First-principles data

Rb₅Gd₂Sc₃O₁₀ (Cmcm, orthorhombic) was studied in hybrid DFT (HSE06), where its calculated band gap equals 5.08 eV.

Tl₂₃Hg(P₂O₇)₆ (P1, triclinic) was studied in hybrid DFT (HSE06), where its calculated band gap equals 2.62 eV.

Within DFT (r2SCAN), Y₆Pd₁₆Al₇ (Fm-3m, cubic) is found to have a calculated band gap of 0.00 eV.

LuSc₂₂MoSe₂₄S₂₄ (P1, triclinic) was studied in HSEsol, where its calculated band gap equals 1.34 eV.

Mg₄Cd₁₀SnTe₁₆ (I-42m, tetragonal) was studied in hybrid DFT (HSE06), where its calculated band gap equals 1.17 eV.

Within G0W0 with spin-orbit coupling, Ag₂MgTe₂ (P-3m1, trigonal) is found to have a calculated band gap of 1.37 eV.

PbHf₂O₆ (P4₂/mnm, tetragonal) was studied in hybrid DFT (HSE06), where its calculated band gap equals 3.26 eV.

Within hybrid DFT (HSE06), Be₂InPN₄ (I-42m, tetragonal) is found to have a calculated band gap of 4.10 eV.